Relaxed structures from a DFT study of the Te vacancy at the Te core of the 30° Shockley partial in CdTe (F-43m)

They can include metastable forms and reference structures, such as a clean host or a free molecule. Learned potentials proposed many of the starting structures, and made any amorphous part.

The defect in the dipole's cell (Cd288Te287, charge +3, net moment 1 μB), relaxed in r2SCAN:
575
Lattice="24.8616 -22.7179 1.0841 23.4425 22.7179 -1.3517 0 0 18.5481" pbc="T T T"
Cd 17.089 11.769 -0.56
Cd 33.163 11.831 -0.648
Te 17.125 14.624 -0.554
Te 27.869 7.075 -0.458
Cd 22.484 7.996 -0.454
Cd 30.529 8.04 -0.526
Te 22.47 10.836 -0.489
Te 30.503 10.868 -0.541
Cd 25.148 11.789 -0.484
Te 25.166 14.629 -0.452
Cd 19.818 15.557 -0.47
Cd 27.837 15.592 -0.486
Cd 27.94 4.245 -0.369
Te 19.887 18.407 -0.382
Te 27.891 18.431 -0.394
Cd 22.578 19.372 -0.358
Cd 25.501 0.464 -0.164
Cd 33.479 0.513 -0.145
Te 20.374 -4.266 0.141
Cd 23.044 -3.328 0.054
Cd 31.105 -3.343 0.094
Te 36.625 -4.202 0.194
Cd 36.602 -7.084 0.31
Te 17.798 -8.087 0.421
Cd 14.954 -3.288 0.434
Cd 12.398 -7.156 0.643
Cd 39.336 -3.381 0.609
Te 9.721 -8.062 0.764
Te 12.353 -4.335 0.778
Cd 7.117 -3.32 0.9
Te 39.602 -0.505 0.925
Te 47.611 -0.502 0.865
Cd 44.957 0.464 0.926
Te 7.25 -0.479 1.066
Cd 4.593 0.511 1.109
Te 4.886 3.333 1.325
Cd 7.588 4.277 1.345
Cd 39.953 4.367 1.332
Te 7.656 7.117 1.425
Te 39.928 7.171 1.419
Cd 10.365 8.003 1.521
Cd 37.236 0.754 1.569
Te 13.12 3.19 1.587
Te 37.25 3.51 1.642
Cd 34.53 8.112 1.638
Cd 13.068 11.806 1.622
Te 15.761 7.06 1.718
Te 34.527 10.928 1.66
Cd 15.763 4.219 1.795
Te 31.89 7.108 1.789
Cd 18.449 7.994 1.812
Te 18.444 10.841 1.765
Te 26.495 10.855 1.833
Cd 21.128 11.78 1.827
Cd 29.164 11.815 1.784
Te 21.156 14.625 1.85
Te 29.172 14.649 1.824
Te 21.251 3.294 1.922
Cd 31.927 4.286 1.866
Te 23.847 7.069 1.869
Cd 26.52 8.02 1.861
Cd 23.836 15.579 1.869
Cd 26.574 19.397 1.934
Te 29.295 3.289 1.956
Cd 23.931 4.235 1.959
Te 23.898 18.421 1.957
Cd 13.586 0.363 2.066
Cd 21.461 0.469 2.125
Te 18.787 -0.491 2.156
Te 26.854 -0.496 2.161
Te 34.863 -0.5 2.185
Cd 29.509 0.465 2.156
Cd 24.401 -18.45 2.445
Te 24.388 -4.265 2.376
Te 32.496 -4.256 2.426
Cd 19 -3.315 2.442
Cd 27.061 -3.327 2.36
Te 21.721 -19.425 2.522
Te 24.473 -15.615 2.533
Cd 27.153 -14.658 2.494
Te 27.179 -11.818 2.518
Cd 29.861 -10.879 2.523
Te 29.855 -8.033 2.48
Cd 24.471 -7.102 2.483
Cd 32.539 -7.114 2.53
Cd 35.189 -3.366 2.476
Cd 19.179 -14.645 2.641
Te 35.247 -11.857 2.596
Cd 21.831 -10.872 2.578
Te 21.797 -8.039 2.555
Te 37.949 -8.044 2.643
Te 19.158 -11.824 2.697
Cd 16.411 -7.117 2.707
Te 16.359 -4.29 2.667
Cd 40.648 -7.149 2.846
Cd 13.768 -10.881 2.87
Te 13.75 -8.058 2.946
Te 40.706 -4.285 2.926
Cd 43.42 -3.365 3.023
Cd 8.396 -7.105 3.093
Cd 11.08 -3.274 3.122
Te 8.427 -4.275 3.201
Te 43.612 -0.517 3.239
Cd 40.996 0.511 3.25
Te 3.283 -0.479 3.42
Te 11.181 -0.467 3.366
Cd 8.569 0.567 3.362
Cd 0.623 0.478 3.466
Te 41.188 3.316 3.635
Te 8.943 3.366 3.668
Cd 11.697 4.221 3.82
Cd 38.587 8.099 3.751
Te 11.7 7.072 3.86
Te 35.898 7.207 3.946
Cd 35.853 4.409 3.974
Cd 14.392 7.997 4.027
Te 14.409 10.854 3.958
Cd 33.174 11.851 3.986
Te 17.217 3.295 4.115
Te 19.819 7.082 4.141
Cd 30.536 8.05 4.111
Te 22.479 10.854 4.148
Te 30.515 10.879 4.095
Cd 17.097 11.781 4.08
Te 17.13 14.635 4.085
Cd 27.844 15.605 4.148
Te 33.278 3.32 4.192
Cd 19.891 4.25 4.231
Te 27.878 7.081 4.179
Cd 22.502 8.016 4.186
Cd 25.156 11.802 4.154
Te 25.172 14.641 4.184
Cd 19.822 15.564 4.17
Te 27.893 18.443 4.242
Te 25.295 3.292 4.285
Cd 27.954 4.251 4.27
Te 19.889 18.413 4.258
Cd 22.581 19.375 4.285
Te 22.835 -0.486 4.444
Te 14.925 -0.504 4.493
Te 30.865 -0.506 4.488
Cd 17.55 0.496 4.528
Cd 25.501 0.465 4.462
Cd 33.48 0.515 4.492
Cd 28.398 -18.435 4.727
Te 28.423 -4.264 4.688
Cd 23.024 -3.315 4.679
Cd 31.103 -3.342 4.73
Te 25.715 -19.408 4.758
Te 28.489 -15.598 4.809
Cd 31.175 -14.651 4.826
Te 31.214 -11.806 4.843
Cd 25.84 -10.881 4.84
Te 25.817 -8.041 4.802
Cd 28.495 -7.108 4.795
Te 20.358 -4.262 4.754
Te 36.627 -4.199 4.831
Cd 20.434 -18.447 4.852
Cd 23.155 -14.66 4.859
Te 23.161 -11.824 4.892
Cd 33.907 -10.884 4.903
Te 33.918 -8.024 4.856
Cd 20.439 -7.096 4.866
Cd 36.604 -7.081 4.945
Te 20.476 -15.618 4.951
Cd 17.804 -10.879 5.012
Te 17.775 -8.053 5.007
Cd 15.034 -3.288 4.997
Te 15.124 -11.801 5.171
Cd 39.338 -3.378 5.245
Cd 12.407 -7.105 5.276
Te 9.736 -8.042 5.396
Te 12.405 -4.282 5.395
Cd 7.115 -3.289 5.522
Te 47.613 -0.5 5.521
Te 39.604 -0.503 5.562
Cd 44.958 0.463 5.571
Te 7.249 -0.45 5.662
Cd 4.598 0.509 5.747
Cd 12.57 0.392 5.818
Te 4.866 3.338 5.96
Cd 7.559 4.296 5.972
Cd 39.955 4.371 5.971
Te 13.021 3.229 6.146
Te 7.648 7.134 6.067
Te 39.929 7.176 6.058
Cd 37.237 0.756 6.208
Cd 10.347 8.043 6.161
Te 37.252 3.512 6.28
Te 15.738 7.006 6.349
Cd 34.531 8.117 6.273
Te 34.528 10.932 6.295
Cd 13.068 11.823 6.263
Cd 15.738 4.134 6.379
Te 31.892 7.111 6.427
Cd 18.417 7.976 6.445
Te 18.438 10.829 6.403
Cd 29.171 11.822 6.417
Cd 31.929 4.289 6.505
Te 23.862 7.081 6.507
Cd 26.533 8.03 6.497
Te 26.503 10.864 6.47
Cd 21.121 11.776 6.464
Te 21.157 14.623 6.488
Te 29.178 14.656 6.458
Cd 23.838 15.58 6.507
Te 21.277 3.303 6.554
Te 29.298 3.291 6.598
Cd 23.948 4.249 6.595
Te 23.906 18.423 6.597
Cd 26.582 19.402 6.573
Te 18.891 -0.482 6.831
Te 26.855 -0.493 6.792
Te 34.864 -0.498 6.823
Cd 21.536 0.479 6.766
Cd 29.511 0.466 6.791
Te 24.379 -4.262 7
Cd 27.053 -3.326 6.993
Cd 24.402 -18.449 7.086
Cd 27.158 -14.658 7.135
Te 29.857 -8.033 7.119
Cd 24.464 -7.1 7.114
Te 32.496 -4.255 7.062
Cd 35.189 -3.364 7.113
Cd 19.002 -3.311 7.06
Te 21.722 -19.426 7.163
Te 24.477 -15.614 7.171
Te 27.183 -11.817 7.157
Te 35.242 -11.823 7.237
Cd 21.828 -10.869 7.212
Cd 29.866 -10.88 7.163
Te 21.788 -8.035 7.181
Cd 32.541 -7.113 7.166
Cd 19.176 -14.627 7.275
Te 19.149 -11.804 7.325
Te 37.951 -8.03 7.282
Cd 16.428 -7.11 7.32
Te 16.371 -4.294 7.293
Cd 13.768 -10.876 7.497
Cd 40.651 -7.142 7.485
Te 13.762 -8.055 7.565
Te 40.707 -4.279 7.565
Cd 8.398 -7.093 7.718
Cd 43.422 -3.363 7.663
Cd 11.093 -3.287 7.723
Te 8.431 -4.264 7.821
Te 43.611 -0.516 7.882
Cd 40.996 0.512 7.888
Cd 8.535 0.532 7.989
Te 3.312 -0.475 8.079
Te 11.147 -0.476 8.06
Cd 0.649 0.476 8.115
Te 8.901 3.346 8.293
Te 41.19 3.318 8.273
Cd 11.625 4.239 8.395
Cd 38.586 8.108 8.388
Te 11.686 7.086 8.488
Cd 35.854 4.412 8.611
Te 35.899 7.21 8.582
Cd 14.388 7.989 8.645
Te 14.408 10.848 8.592
Cd 33.17 11.848 8.622
Te 17.215 3.278 8.72
Cd 30.537 8.05 8.749
Te 30.512 10.879 8.732
Cd 17.095 11.781 8.714
Te 17.13 14.635 8.722
Te 33.28 3.321 8.83
Cd 19.893 4.24 8.846
Te 19.814 7.074 8.768
Te 27.879 7.084 8.819
Cd 22.497 8.015 8.817
Te 22.479 10.852 8.784
Cd 25.157 11.802 8.789
Te 25.176 14.642 8.821
Cd 19.824 15.563 8.807
Cd 27.848 15.605 8.782
Te 14.931 -0.591 8.898
Te 25.295 3.294 8.928
Cd 27.953 4.254 8.911
Te 19.892 18.412 8.896
Te 27.91 18.444 8.879
Cd 22.584 19.375 8.923
Te 22.878 -0.494 9.093
Te 30.86 -0.506 9.128
Cd 17.463 0.47 9.109
Cd 25.536 0.469 9.11
Cd 33.476 0.515 9.129
Te 28.422 -4.264 9.32
Cd 23.034 -3.325 9.316
Te 25.718 -19.407 9.399
Cd 28.4 -18.436 9.371
Te 25.813 -8.039 9.435
Cd 28.493 -7.108 9.431
Te 20.363 -4.268 9.384
Cd 31.103 -3.343 9.366
Cd 20.434 -18.441 9.489
Te 28.489 -15.598 9.453
Cd 23.157 -14.661 9.496
Cd 31.175 -14.652 9.477
Te 23.162 -11.824 9.524
Te 31.214 -11.807 9.488
Cd 25.841 -10.88 9.476
Te 33.916 -8.016 9.498
Cd 20.447 -7.103 9.502
Te 36.626 -4.196 9.469
Te 20.475 -15.611 9.583
Cd 17.802 -10.875 9.65
Cd 33.902 -10.874 9.551
Te 17.773 -8.044 9.64
Cd 36.604 -7.077 9.586
Cd 15.015 -3.255 9.608
Te 15.12 -11.791 9.807
Cd 12.41 -7.146 9.895
Cd 39.337 -3.377 9.884
Te 9.73 -8.044 10.027
Te 12.417 -4.321 9.996
Cd 7.135 -3.295 10.151
Te 39.6 -0.501 10.199
Te 47.621 -0.5 10.162
Cd 44.965 0.465 10.21
Te 7.3 -0.458 10.35
Cd 12.806 0.52 10.277
Cd 4.639 0.502 10.41
Te 4.876 3.333 10.603
Cd 7.572 4.275 10.62
Cd 39.954 4.371 10.607
Te 13.01 3.315 10.739
Te 7.651 7.115 10.714
Te 39.928 7.176 10.693
Cd 37.234 0.757 10.843
Cd 10.344 8.036 10.801
Te 37.251 3.513 10.916
Cd 15.729 4.173 10.93
Cd 34.533 8.119 10.909
Te 34.531 10.936 10.93
Cd 13.069 11.812 10.9
Te 15.746 7.025 10.983
Te 18.439 10.832 11.039
Cd 31.93 4.289 11.142
Te 23.847 7.071 11.143
Te 31.894 7.112 11.065
Cd 18.431 7.983 11.072
Cd 26.521 8.024 11.134
Te 26.498 10.86 11.107
Cd 21.124 11.775 11.101
Cd 29.167 11.822 11.055
Te 21.159 14.622 11.126
Te 29.181 14.658 11.094
Cd 23.84 15.578 11.143
Te 21.248 3.284 11.192
Te 29.299 3.29 11.236
Cd 23.927 4.238 11.232
Te 23.912 18.421 11.234
Cd 26.589 19.395 11.205
Te 18.89 -0.544 11.393
Cd 21.551 0.462 11.389
Cd 29.512 0.465 11.436
Te 26.856 -0.494 11.451
Te 34.861 -0.498 11.459
Te 24.389 -4.265 11.638
Cd 27.064 -3.327 11.629
Cd 24.406 -18.45 11.727
Te 32.494 -4.258 11.7
Cd 19.088 -3.37 11.742
Te 21.724 -19.424 11.799
Te 24.477 -15.614 11.81
Cd 27.158 -14.66 11.777
Te 27.181 -11.818 11.796
Cd 21.831 -10.879 11.846
Cd 29.864 -10.881 11.805
Te 21.792 -8.044 11.816
Te 29.854 -8.034 11.756
Cd 24.468 -7.104 11.753
Cd 32.54 -7.117 11.811
Cd 35.186 -3.364 11.751
Cd 19.175 -14.629 11.909
Te 35.242 -11.831 11.879
Te 37.95 -8.039 11.92
Te 16.39 -4.266 11.908
Te 19.149 -11.805 11.959
Cd 16.433 -7.128 11.954
Cd 13.773 -10.873 12.14
Cd 40.649 -7.146 12.123
Te 13.758 -8.043 12.213
Te 40.706 -4.283 12.201
Cd 11.127 -3.354 12.314
Cd 43.421 -3.365 12.299
Cd 8.403 -7.093 12.351
Te 8.451 -4.256 12.463
Te 43.608 -0.517 12.514
Cd 40.993 0.513 12.523
Te 11.425 -0.506 12.555
Cd 8.728 0.486 12.618
Te 3.323 -0.483 12.721
Cd 0.657 0.475 12.756
Te 8.95 3.313 12.934
Te 41.189 3.317 12.909
Cd 38.586 8.103 13.025
Cd 11.654 4.25 13.059
Te 11.692 7.084 13.135
Cd 35.853 4.411 13.247
Te 35.898 7.209 13.218
Te 14.409 10.839 13.231
Cd 14.392 7.982 13.289
Cd 33.167 11.832 13.259
Te 17.139 3.256 13.358
Te 19.793 7.06 13.41
Cd 30.53 8.043 13.385
Te 22.47 10.838 13.422
Te 30.505 10.873 13.369
Cd 17.095 11.774 13.353
Cd 25.148 11.794 13.427
Te 17.129 14.629 13.36
Cd 19.821 15.559 13.444
Cd 27.848 15.599 13.42
Te 33.279 3.32 13.468
Cd 19.857 4.235 13.479
Cd 27.945 4.246 13.545
Te 27.871 7.076 13.454
Cd 22.486 7.998 13.456
Te 25.175 14.635 13.458
Te 19.89 18.408 13.531
Te 27.914 18.44 13.515
Te 25.283 3.286 13.561
Cd 22.582 19.369 13.556
Cd 18.067 0.664 13.733
Te 22.831 -0.491 13.758
Te 30.865 -0.507 13.768
Cd 25.501 0.462 13.755
Cd 33.48 0.514 13.768
Te 25.726 -19.409 14.039
Cd 28.411 -18.443 14.014
Te 20.412 -4.305 14.044
Te 28.423 -4.264 13.961
Cd 23.074 -3.316 13.959
Cd 31.103 -3.344 14.004
Cd 20.433 -18.443 14.125
Te 28.493 -15.605 14.094
Cd 23.153 -14.66 14.132
Cd 31.18 -14.661 14.12
Te 31.215 -11.815 14.128
Cd 25.837 -10.882 14.113
Te 25.813 -8.041 14.074
Te 33.916 -8.033 14.138
Cd 20.45 -7.149 14.147
Cd 28.493 -7.108 14.068
Te 36.624 -4.202 14.105
Te 20.473 -15.613 14.218
Te 23.157 -11.824 14.164
Cd 33.907 -10.895 14.202
Cd 36.6 -7.084 14.222
Cd 17.801 -10.879 14.283
Te 17.765 -8.045 14.287
Cd 15.094 -4.071 14.339
Te 15.12 -11.796 14.446
Cd 39.334 -3.38 14.519
Cd 12.38 -7.17 14.55
Te 9.709 -8.057 14.669
Te 12.361 -4.318 14.665
Cd 7.136 -3.297 14.797
Te 39.6 -0.504 14.834
Te 47.61 -0.505 14.788
Cd 44.956 0.464 14.842
Te 7.383 -0.462 14.954
Cd 4.695 0.491 15.025
Cd 12.09 0.588 15.033
Te 4.903 3.322 15.24
Cd 39.953 4.37 15.243
Cd 7.605 4.254 15.263
Te 39.926 7.175 15.331
Te 13.042 3.214 15.366
Te 7.664 7.095 15.35
Cd 37.235 0.756 15.479
Cd 10.369 7.988 15.485
Cd 34.529 8.111 15.547
Cd 13.063 11.807 15.538
Te 37.25 3.512 15.553
Te 15.727 6.977 15.62
Te 34.525 10.928 15.57
Cd 15.798 4.119 15.711
Te 31.888 7.108 15.7
Cd 18.409 7.96 15.726
Te 18.431 10.811 15.677
Te 26.49 10.848 15.743
Cd 21.115 11.763 15.739
Cd 29.159 11.808 15.694
Te 29.167 14.644 15.735
Te 21.225 3.27 15.818
Cd 31.926 4.285 15.778
Te 23.839 7.057 15.78
Cd 26.513 8.012 15.771
Te 21.154 14.612 15.761
Cd 23.835 15.572 15.78
Cd 26.584 19.393 15.841
Te 29.294 3.288 15.87
Cd 23.91 4.222 15.863
Te 23.907 18.416 15.868
Te 18.79 -0.533 16.133
Te 26.852 -0.497 16.081
Te 34.864 -0.5 16.097
Cd 21.483 0.446 16.075
Cd 29.507 0.464 16.07
Te 24.392 -4.267 16.289
Te 32.495 -4.258 16.337
Cd 19.066 -3.383 16.333
Cd 27.066 -3.329 16.273
Te 21.723 -19.425 16.434
Cd 24.404 -18.451 16.361
Te 24.472 -15.616 16.445
Cd 27.152 -14.658 16.409
Te 27.178 -11.818 16.431
Cd 29.86 -10.88 16.438
Te 29.854 -8.033 16.392
Cd 24.469 -7.105 16.39
Cd 32.539 -7.116 16.443
Cd 35.188 -3.367 16.387
Cd 19.174 -14.631 16.544
Te 35.247 -11.869 16.526
Cd 21.829 -10.881 16.491
Te 21.793 -8.046 16.471
Te 19.147 -11.808 16.593
Te 37.947 -8.045 16.555
Cd 16.456 -7.203 16.666
Te 16.435 -4.361 16.719
Cd 13.765 -10.883 16.778
Cd 40.645 -7.15 16.758
Te 40.703 -4.286 16.837
Te 13.756 -8.056 16.851
Cd 43.418 -3.367 16.933
Cd 8.39 -7.119 17.009
Cd 11.074 -3.311 17.035
Te 8.421 -4.284 17.106
Te 43.605 -0.519 17.148
Cd 40.99 0.511 17.159
Te 3.32 -0.482 17.314
Cd 8.602 0.492 17.35
Te 11.286 -0.533 17.405
Cd 0.652 0.476 17.371
Te 41.187 3.315 17.545
Te 8.962 3.302 17.588
Cd 38.583 8.101 17.663
Cd 11.727 4.076 17.766
Te 11.715 6.961 17.789
Cd 35.853 4.408 17.885
Te 35.896 7.206 17.856
Cd 14.381 7.967 17.93
Te 14.403 10.826 17.862
Te 19.799 7.047 18.046
Te 17.177 3.256 18.059
Te 33.278 3.318 18.103
Cd 19.874 4.21 18.136
Te 14.706 -0.597 18.245
Te 25.278 3.287 18.193
Te 22.834 -0.497 18.389
Te 30.863 -0.507 18.401
Cd 17.352 0.444 18.422
Cd 28.413 -18.444 18.639
Te 28.426 -4.265 18.601
Te 25.727 -19.41 18.671
Te 28.489 -15.605 18.722
Cd 31.174 -14.659 18.74
Cd 25.837 -10.88 18.75
Te 25.814 -8.04 18.712
Cd 28.493 -7.109 18.705
Cd 20.431 -18.444 18.76
Cd 23.151 -14.662 18.77
Te 23.159 -11.827 18.804
Te 31.213 -11.813 18.757
Cd 33.904 -10.887 18.826
Te 33.916 -8.028 18.77
Cd 20.452 -7.103 18.79
Te 20.471 -15.615 18.854
Cd 17.811 -10.914 18.936
Te 15.119 -11.799 19.084
